Calculated properties

According to rev-vdW-DF2//r2SCAN+rVV10, PH3 adsorbed on amorphous SiO2 with a methylated surface, used as a model of SiOCH, having 2.8 Si-CH3 and 1.4 OH per square nanometer (A = 1.45 nm² per cell) (remark: not checked against measurements; one patch of a glass that a learned potential made; the slab may have a lower form) has a molecular adsorption energy, E(surface + molecule) − E(surface) − E(molecule) of -0.41 eV.